DFT results

Q: What does r2SCAN meta-GGA give for L12 Fe3Pd (1 1 1) (6.5 Å film) (remark: doubtful: it includes the strain energy of another functional's geometry)?
A: The E_surf is 2.01 J m⁻².

Q: What does DFT (PBE) give for ferroelectric NaNO2 (1 1 0) (14.8 Å film)?
A: The E_surf is 0.16 J m⁻².

Q: What does MACE-MPA-0 (machine-learned potential) give for FeCoNi (0 0 1) (space group P2/m) (18.2 Å film)?
A: The E_surf is 2.30 J m⁻².

Q: What does DFT (PBEsol) give for sphalerite ZnTe (1 1 0) (6.5 Å film) (remark: doubtful: it includes the strain energy of another functional's geometry)?
A: The E_surf is 0.43 J m⁻².
In experiments on it, the surface energy is 0.56 J/m² ((110) face, fracture energy, fracture experiments).